DFT results

[PBEsol on r²SCAN+rVV10 geometries] perovskite BaTiO3 with 1 In for Ti and 1 F for O in 8 formula units, lowest arrangement found, stress-free, space group P1, pseudocubic axes a ≤ b ≤ c (remark: this method missed its lab check): optical dielectric constant ε_opt (E ∥ a) = 5.59, ε_∞ along b = 5.46, ε^∞_cc = 5.32
[LDA] perovskite SrZrO3 with 1 Zr substituting for Sr and 1 Sr vacancy per 8 formula units, lowest-energy supercell configuration found, free of stress, orthorhombic Pmm2, pseudocubic cell edges a ≤ b ≤ c (remark: the same calculation in PBEsol on the r2SCAN+rVV10 structure missed its lab check): optical dielectric constant ε_opt (E ∥ a) = 4.74, ε_∞ along b = 4.63, ε^∞_cc = 4.66
[PBEsol] perovskite SrZrO3 with 2 Ga for Zr and 1 O vacancy in 8 formula units, lowest arrangement found, stress-free, space group Amm2, pseudocubic axes a ≤ b ≤ c (remark: the same calculation in PBEsol on the r2SCAN+rVV10 structure missed its lab check; its symmetry isn't settled): optical dielectric constant ε_opt (E ∥ a) = 4.58, ε_∞ along b = 4.58, ε^∞_cc = 4.46
[LDA] rock-salt MgO with 2 Nb for Mg and 6 Li for Mg in 16 formula units, lowest arrangement found, stress-free, space group Fmmm, pseudocubic axes a ≤ b ≤ c (remark: the same calculation in PBEsol on the r2SCAN+rVV10 structure missed its lab check): optical dielectric constant ε_opt (E ∥ a) = 3.69, ε_∞ along b = 3.64, ε^∞_cc = 3.64
[PBEsol on r²SCAN+rVV10 geometries] perovskite (BaZrO3)_8 containing 1 substitutional Ce at Zr positions, fully relaxed, R-3, pseudocubic setting, a ≤ b ≤ c (remark: this method missed its lab check): optical dielectric constant ε_opt (E ∥ a) = 5.02, ε_∞ along b = 5.02, ε^∞_cc = 5.02
[PBEsol] BaTiO3 (perovskite, 8 f.u. cell, 1 Zn in place of Ti, 2 La in place of Ba), most stable configuration found, fully relaxed, monoclinic Cm, pseudocubic a ≤ b ≤ c (remark: the same calculation in PBEsol on the r2SCAN+rVV10 structure missed its lab check): optical dielectric constant ε_opt (E ∥ a) = 6.11, ε_∞ along b = 5.88, ε^∞_cc = 5.88
[PBEsol] rocksalt MgO with 1 Ti_Mg and 2 Li_Mg per 16 f.u., lowest-energy configuration found, zero stress, space group I4/mmm, pseudocubic axes with a ≤ b ≤ c (remark: the same calculation in PBEsol on the r2SCAN+rVV10 structure missed its lab check): optical dielectric constant ε_opt (E ∥ a) = 3.48, ε_∞ along b = 3.48, ε^∞_cc = 3.48